Computed values

rev-vdW-DF2//r2SCAN+rVV10 run on α-AlF3(11-20), reaction Al* + 3 F* + HBr(g) → Al vacancy + AlF2Br(g) + HF(g) at a top Al atom (originally bonded to 5 F), 1.39 nm² cell (remark: r2SCAN+rVV10 missed its lab check on which materials etch) finished: overall reaction energy per atom removed = 3.77 eV
ωB97M-V//r2SCAN+rVV10 run on ZnCl2(100) (δ polymorph), reaction Zn* + 2 Cl* + 2 H(Me2amd)(g) → Zn vacancy + Zn(Me2amd)2(g) + 2 HCl(g) (Me2amd = N,N'-dimethylacetamidinate) at a top Zn atom (originally bonded to 4 Cl), 1.82 nm² supercell (remark: r2SCAN+rVV10 missed its lab check on which materials etch) finished: overall reaction energy per atom removed = 3.85 eV
r2SCAN+rVV10 run on bare monoclinic ZrO2(-111), reaction Zr* + 4 iPrOH(g) → Zr vacancy holding 4 H + Zr(OiPr)4(g) at a top Zr atom (originally bonded to 6 O), 1.33 nm² cell (remark: this method missed its lab check on which materials etch; the last uptake includes an O atom's return to its site) finished: overall reaction energy per atom removed = -0.64 eV
rev-vdW-DF2//r2SCAN+rVV10 run on CuCl2(001), reaction Cu* + 2 Cl* + Hacnac(g) → Cu vacancy + CuCl(acnac)(g) + HCl(g) (acnac = 4-iminopent-2-en-2-olate) at a top Cu atom (originally bonded to 4 Cl), 1.67 nm² cell (remark: r2SCAN+rVV10 missed its lab check on which materials etch; a lower magnetic state may exist; its electronic state is in doubt) finished: overall reaction energy per atom removed = 2.44 eV
HSE06-D3(BJ)//r2SCAN+rVV10 run on bulk solid phase of CuCl (F-43m), etch reaction CuCl(s) + Hacac(g) → Cu(acac)(g) + HCl(g) (remark: only r2SCAN+rVV10 has a lab check's verdict) finished: overall reaction energy per atom removed = 2.88 eV
HSE06-D3(BJ)//r2SCAN+rVV10 run on fluorinated rutile SnO2(110) (9.3 F/nm²), reaction Sn* + 4 F* + NMe3(g) → Sn vacancy + SnF4(NMe3)(g) at a top Sn atom (originally bonded to 5 O and 1 F), 1.29 nm² supercell (remark: not checked against measurements; sensitive to the slab's thickness) finished: overall reaction energy per atom removed = 4.28 eV
ωB97M-V//r2SCAN+rVV10 run on bulk solid phase of MgF2 (P42/mnm), etch reaction MgF2(s) + 2 NH3(g) → Mg(NH2)2(g) + 2 HF(g) (remark: only r2SCAN+rVV10 has a lab check's verdict) finished: overall reaction energy per atom removed = 6.76 eV
HSE06-D3(BJ)//r2SCAN+rVV10 run on CoCl2(10-14) surface with one added formula unit of CoCl2, reaction Co* + 2 Cl* + 2 CH3OH(g) → Co(OCH3)2(g) + 2 HCl(g) at the added Co atom (originally bonded to 4 Cl), 1.49 nm² supercell (remark: r2SCAN+rVV10 missed its lab check on which materials etch) finished: overall reaction energy per atom removed = 3.10 eV
RPBE//r2SCAN+rVV10 run on fluorinated anatase TiO2(101) at an F density of 10.3 per nm², reaction Ti* + 4 F* + H2(g) → Ti vacancy + TiHF3(g) + HF(g) at a top Ti atom (originally bonded to 4 O and 2 F), 1.16 nm² supercell (remark: r2SCAN+rVV10 missed its lab check on which materials etch) finished: overall reaction energy per atom removed = 3.09 eV
RPBE//r2SCAN+rVV10 run on bulk LaCl3 (P63/m), etch reaction LaCl3(s) + 2 Htfac(g) → LaCl(tfac)2(g) + 2 HCl(g) (tfac = trifluoroacetylacetonate) (remark: only r2SCAN+rVV10 has a lab check's verdict) finished: overall reaction energy per atom removed = 0.96 eV
rev-vdW-DF2//r2SCAN+rVV10 run on GaF3(01-12) surface with one added formula unit of GaF3, reaction Ga* + 3 F* + Ga(NMe2)3(g) → GaF2(NMe2)(g) + GaF(NMe2)2(g) at the added Ga atom (originally bonded to 6 F), 2.01 nm² supercell (remark: r2SCAN+rVV10 missed its lab check on which materials etch) finished: overall reaction energy per atom removed = 1.65 eV
ωB97M-V//r2SCAN+rVV10 run on HfF4(-111), reaction Hf* + 4 F* + 3 H(Me2amd)(g) → Hf vacancy + HfF(Me2amd)3(g) + 3 HF(g) (Me2amd = N,N'-dimethylacetamidinate) at a top Hf atom (originally bonded to 6 F), 1.78 nm² cell (remark: r2SCAN+rVV10 missed its lab check on which materials etch) finished: overall reaction energy per atom removed = 4.04 eV
HSE06-D3(BJ)//r2SCAN+rVV10 run on bulk solid phase of AgCl (Fm-3m), etch reaction AgCl(s) + HBr(g) → AgBr(g) + HCl(g) (remark: only r2SCAN+rVV10 has a lab check's verdict) finished: overall reaction energy per atom removed = 2.09 eV
r2SCAN+rVV10 run on amorphous SiO2 with a free OH coverage of 1.4 per nm², reaction Si* + 4 iPrOH(g) → Si vacancy holding 4 H + Si(OiPr)4(g) at a top Si atom (originally bonded to 4 O), 1.45 nm² supercell (remark: this method missed its lab check on which materials etch; a state may be metastable; another Si also takes a fifth neighbour, which the equation doesn't show; one patch of a glass that a learned potential made; the site is in a strained three-membered ring; the surface is metastable, as it has a lower form) finished: overall reaction energy per atom removed = -2.72 eV
r2SCAN+rVV10 run on bulk solid phase of LaF3 (P-3c1), etch reaction LaF3(s) + 3 CH3SH(g) → La(SCH3)3(g) + 3 HF(g) finished: overall reaction energy per atom removed = 7.25 eV
r2SCAN+rVV10 run on Cl-terminated (-111) surface of monoclinic HfO2 with 9.2 Cl atoms per nm², reaction Hf* + 4 Cl* + H2O(g) → Hf vacancy + HfCl3(OH)(g) + HCl(g) at a top Hf atom (originally bonded to 4 O and 3 Cl), 1.31 nm² supercell (remark: this method missed its lab check on which materials etch; includes the strain of a crowded layer; may include a rearrangement of the surface) finished: overall reaction energy per atom removed = 1.75 eV